First-principles data

## amorphous Ga-Zn mixed oxide with a molar Ga-to-Zn ratio of 5:1, Ga atom (bonded to 4 O and 1 H; to 4 O without the defect; 1.76 Å from the defect) at interstitial H (charge -1; as H on metal; nearest metals Zn at 1.6 Å, Ga at 1.8 Å, Ga at 2.7 Å, Ga at 2.8 Å and Ga at 2.8 Å)
HSE06 on r2SCAN geometries results
remark: such values missed their lab check; a learned potential made the glass; usually not the lowest form at this charge
NQCC C_Q for Ga-71: 15.6 MHz

## a-Ga2O3, Ga atom (bonded to 6 O; 2.61 Å from the defect) at interstitial H (charge -1; as a hydroxyl; nearest metals Ga at 2.4 Å, Ga at 2.6 Å, Ga at 2.8 Å, Ga at 2.8 Å and Ga at 2.9 Å)
LAK on r2SCAN geometries results
remark: such values missed their lab check; a learned potential made the glass; metals trap two of the electrons
NQCC C_Q for Ga-71: 12.8 MHz

## amorphous In-Ga oxide (In:Ga = 1:5), Ga atom (bonded to 5 O at 1.88 to 2.04 Å), defect-free, quenched sample 3
DFT (r2SCAN) results
remark: such values missed their lab check; a learned potential made the glass
NQCC C_Q for Ga-71: 16.4 MHz
electric-field-gradient (EFG) asymmetry η: 0.76

## amorphous indium gallium zinc oxide with an atomic ratio of In:Ga:Zn = 1:4:1, Ga atom (with a share of the trapped electrons; neighbours O at 1.85, 1.86 and 1.89 Å; nearest metal In at 2.53 Å; 3.61 Å from the defect) at interstitial H (charge -1; as a hydroxyl; nearest metals Ga at 2.5 Å, Ga at 2.7 Å, In at 2.7 Å, In at 2.7 Å and Zn at 2.8 Å)
DFT (r2SCAN) results
remark: such values missed their lab check; a learned potential made the glass; metals trap two of the electrons, and in HSE06 such forms are almost never as stable as charge +1; includes a lasting rearrangement of the glass
NQCC C_Q for Ga-71: -10.4 MHz
electric-field-gradient (EFG) asymmetry η: 0.66